Simulation summary

| formula | space group | system | theory | remark | result |
|---|---|---|---|---|---|
| YCuS$_2$ (11$\bar{2}$0) | P3m1 | 3.9-Å-thick slab | DFT (r2SCAN) | - | electron affinity χ 2.7 eV |
| TiNb$_2$Ru$_3$ (110) | P4/mmm | 6.4-Å-thick slab | hybrid DFT (HSE06) | doubtful: it includes the strain energy of another functional's geometry | surface energy 2.5 J/m2 |
| BaMg$_2$AuZn (100) | I4mm | 4.5-Å-thick slab | optB88-vdW | - | density of states N(E) averaged over approximately E$_F$ ± 0.2 eV 0.669 states/eV per atom |
| TiMnSb | P4/nmm | (001) surface, 6.0 Å film | GAM | - | density of states N(E) averaged over approximately E$_F$ ± 0.2 eV 0.401 states/eV per atom |
| Rb$_4$SbAsSn$_2$H$_2$ | Pm | - | r²SCAN+D3(BJ) | - | calculated band gap 0.7 eV |
| beta-trisilicon tetranitride | - | niobium at the silicon position, 16.7% Nb doping | r²SCANh | doubtful: differences from other cells or methods may come from unequal k-meshes, smearings or other settings | largest single-site spin moment (m$_{max}$) 0.210 Bohr magnetons |
| CrRh$_5$ (10$\bar{1}$0) | P$\bar{6}$2m | 12.0-Å-thick slab | DFT (r2SCAN) | - | density of states N(E) averaged over approximately E$_F$ ± 0.2 eV 1.371 states/eV per atom |
| CaPt$_3$P (100) | I4mm | 6.0-Å-thick slab | HSEsol+SOC | doubtful | density of states N(E) averaged over approximately E$_F$ ± 0.2 eV 0.334 states/eV per atom |
| corundum-type In2O3 | R-3c | Ir substituting for In, 1 in 12 | M05-2X | - | calculated energy of the lowest unoccupied state relative to the highest occupied state 4.759 eV; net spin magnetization integrated over the cell 0.000 Bohr magnetons; largest single-site spin moment (m$_{max}$) 0.000 Bohr magnetons |
| MnSbSe2Br | Pnma | (010) surface, 7.9 Å film | HISS | not the ground state | magnetic moment per atom 1.0 μ_B/atom |
| MnRh2Ga | Fm-3m | Co substituting for Mn, 1 in 8 | DFT (PBEsol) | - | density of states N(E) averaged over approximately E$_F$ ± 0.4 eV 0.658 states/eV per atom; DOS spin polarization near E$_F$ 48.62 %; net spin magnetization integrated over the cell 31.92 Bohr magnetons; largest single-site spin moment (m$_{max}$) 3.467 Bohr magnetons |
| PdNi2B | Cmcm | Cl substituting for B, 1 in 6 | hybrid DFT (HSE06) | doubtful: it relaxed to a cell whose proportions differ from the given one's by over 8% | density of states N(E) averaged over approximately E$_F$ ± 0.4 eV 0.373 states/eV per atom |